First-principles data

formula; case; theory; remark; log10 k_des(200 °C) in s⁻¹; log10 k_des(300 °C) in s⁻¹; log10 k_des(400 °C) in s⁻¹
Al(iPr-amd)(C2H5)2 adsorbate on the Al-terminated (100) surface of NiAl; iPr-amd: N,N'-diisopropylacetamidinate; detailed balance with unit sticking on rev-vdW-DF2; "this method missed its lab check on binding energies; a bond is so stretched that an adsorbate may be little more than its pieces"; -1.0; 3.1; 5.9
CuCl* on Al/Cu-terminated η2-CuAl(001), Miller indices in the b < c < a setting; -; detailed balance with unit sticking on r2SCAN+rVV10//rev-vdW-DF2; the same calculation in rev-vdW-DF2 missed its lab check on binding energies; -24.6; -17.5; -12.6
Ni(dmap)2 adsorbed on Al-terminated Ni2Al3(10-11); dmap: 1-dimethylamino-2-propoxide; detailed balance with unit sticking on RPBE//rev-vdW-DF2; the same calculation in rev-vdW-DF2 missed its lab check on binding energies; -17.0; -10.8; -6.4
Al(Me-amd)(C2H5)2 on the Al/Ru-terminated RuAl(110) surface; Me-amd: N,N'-dimethylacetamidinate; detailed balance with unit sticking on rev-vdW-DF2; this method missed its lab check on binding energies; -3.0; 1.4; 4.4
HN(CH3)2 adsorbate on Al/Cu-terminated θ-phase CuAl2(101); -; detailed balance with unit sticking on r2SCAN+rVV10//rev-vdW-DF2; the same calculation in rev-vdW-DF2 missed its lab check on binding energies; 3.1; 5.4; 7.0